{"compound": "Hf2S6Zr", "space_group": "C2/m", "system": "two-dimensional crystal, 2-layer", "method": "GLLB-SC", "calculated band gap [eV]": 2.2}
{"compound": "Al2NbO8Ta", "space_group": "Cm", "system": "Ge_Al (site 1 of 2), substitution level 1/6", "method": "DFT (PBEsol)", "calculated width of the largest electronic gap close to EF [eV]": 3.709, "calculated occupied-unoccupied gap [eV]": 0.022}
{"compound": "Na2SeO3", "space_group": "P321", "method": "DFT (PBE)", "remark": "doubtful: it includes the strain energy of another functional's geometry", "formation energy [eV per atom]": -1.4, "measured": "Na2SeO3 (P21/c): formation enthalpy = -958.6 kJ/mol (298 K)"}
{"compound": "ordered WS1.5Se0.5", "space_group": "Cm", "method": "PET-MAD-S 1.6+D3(BJ) (machine-learned potential)", "volume [A^3/atom]": 18}
{"compound": "CsCl-type BrRb", "system": "(110) facet, thickness t = 17.3 Å", "method": "PW91", "remark": "doubtful: it includes the strain energy of another functional's geometry", "surface energy per unit area [J/m2]": 0.1}
{"compound": "ordered Si0.5Ge0.5", "space_group": "Cmc21", "method": "DFT (PBEsol)", "volume [A^3/atom]": 21}
{"compound": "AlN2Nb", "space_group": "R-3m", "system": "(11-20) facet, thickness t = 8.7 Å", "method": "DFT (r2SCAN)", "calculated band gap [eV]": 0.0}
{"compound": "Mo3SSe5", "space_group": "Cm", "method": "GLLB-SC", "remark": "doubtful", "electron effective mass [m₀]": 0.57}
{"compound": "hexagonal BaCl2", "system": "(10-10) facet, thickness t = 13.9 Å", "method": "DFT (PBEsol)", "surface energy per unit area [J/m2]": 0.3}
{"compound": "In2SeS", "space_group": "R3m", "method": "DFT (LDA)", "remark": "doubtful: it includes the strain energy of another functional's geometry", "formation energy [eV per atom]": -0.6}
{"compound": "CdPbSSe", "space_group": "R3m", "method": "PET-MAD-S 1.6 (machine-learned potential)", "volume [A^3/atom]": 25}
{"compound": "NbTa2Te6", "space_group": "Cm", "method": "DFT (PBE)", "unit-cell edge length a [Å]": 15.18, "unit cell dimension b [Å]": 3.645, "unit cell dimension c [Å]": 9.646, "calculated density [g/cc]": 8.219, "mean nearest-neighbour distance [Å]": 2.753, "conventional unit-cell parameter β [degrees]": 112.5}